DFT results

Formula, Space group, Functional, Resistivity times mean free path along worst axis [×10⁻¹⁶ Ω m²]
ordered Hf0.2Ti0.8In, P4/mmm, DFT-r2SCAN, 57.2